{"compound": "theta-alumina", "system": "Hf_Al, on the Al site with 6 O neighbours at a mean 1.93 Å, net spin 1 μB at charge 0 and 0 μB at charge -1", "method": "HSE06", "remark": "such barriers missed their lab check, and real ones can be far lower", "classical barrier to electron trapping by the defect in charge state 0, from configuration-coordinate curves [eV]": 0.13, "non-radiative electron-capture barrier by Marcus theory, starting from charge state 0 [eV]": 0.12}
{"compound": "beta-gallium oxide", "space_group": "C2/m, no. 12", "system": "F_O-V_Ga pair, on the Ga site with 4 O neighbours at a mean 1.84 Å and the O site with 3 Ga neighbours at a mean 1.91 Å, net spin 2 μB at charge 0 and 1 μB at charge -1", "method": "HISS", "remark": "the host also self-traps holes; from an extrapolated curve; such barriers missed their lab check, and real ones can be far lower", "classical barrier for hole capture at charge state -1 (configuration-coordinate diagram) [eV]": 0.04}
{"compound": "ZrSiO4", "space_group": "I41/amd", "system": "P on Si's site, net spin 0 μB at charge +1 and 1 μB at charge 0", "method": "DD-r2SCAN", "remark": "one charge is never the lowest (negative U); from an extrapolated curve; such barriers missed their lab check, and real ones can be far lower", "classical barrier to electron trapping by the defect in charge state +1, from configuration-coordinate curves [eV]": 0.02, "non-radiative electron-capture barrier by Marcus theory, starting from charge state +1 [eV]": 0.01}
{"compound": "diamond cubic silicon", "system": "C_Si-Pt_Si pair, net spin 0 μB at charge 0 and 1 μB at charge -1", "method": "HSE06", "remark": "from an extrapolated curve; such barriers missed their lab check, and real ones can be far lower", "classical barrier to electron trapping by the defect in charge state 0, from configuration-coordinate curves [eV]": 0.02}
{"compound": "calcium fluoride", "space_group": "Fm-3m, no. 225", "system": "La_Ca, net spin 1 μB at charge 0 and 0 μB at charge -1, in a metastable form at charge 0", "method": "DD-r2SCAN", "remark": "such barriers missed their lab check, and real ones can be far lower", "classical barrier to electron trapping by the defect in charge state 0, from configuration-coordinate curves [eV]": 0.08, "non-radiative electron-capture barrier by Marcus theory, starting from charge state 0 [eV]": 0.07}
{"compound": "sinoite (disilicon dinitride oxide)", "system": "Cu_Si, net spin 1 μB at charge -2 and 0 μB at charge -3", "method": "HSE06", "remark": "such barriers missed their lab check, and real ones can be far lower", "classical barrier to electron trapping by the defect in charge state -2, from configuration-coordinate curves [eV]": 0.03, "non-radiative electron-capture barrier by Marcus theory, starting from charge state -2 [eV]": 0.01}
{"compound": "tetragonal strontium titanate", "system": "Os_Ti, net spin 2 μB at charge 0 and 1 μB at charge -1", "method": "r2SCAN", "remark": "the carrier changes its orbital on the way; depends on the cell's size; may include a distortion of the host itself; from an extrapolated curve; such barriers missed their lab check, and real ones can be far lower", "classical barrier for hole capture at charge state -1 (configuration-coordinate diagram) [eV]": 1.12}
{"compound": "β-silicon nitride", "system": "C_Si, net spin 1 μB at charge -3 and 0 μB at charge -4", "method": "r2SCAN", "remark": "one charge is never the lowest (negative U); it has rearranged away from the named sites; the same atoms are lower as another defect; an unsure charge correction; the carrier changes its orbital on the way; such barriers missed their lab check, and real ones can be far lower", "classical barrier to electron trapping by the defect in charge state -3, from configuration-coordinate curves [eV]": 0.70, "non-radiative electron-capture barrier by Marcus theory, starting from charge state -3 [eV]": 0.36, "hole capture barrier from Marcus theory (initial charge state -4) [eV]": 1.09}